DFT results

monoclinic ZrO2 [P21/c], Ge on Zr's site, neutral by PBEsol → d(Ge–O) to the closest O atom 1.88 Å, bond-stretching force constant k between Ge and its nearest O neighbor 7.6 eV/Å², d(Ge–O) for the 2nd closest O atom 1.92 Å, radial Ge–O force constant kr (2nd closest neighbouring O atom) 4.4 eV/Å², interatomic distance r(Ge–O) to the 3rd closest O atom 1.94 Å, spring constant for stretching between germanium and the 3rd closest oxygen atom 4.9 eV/Å²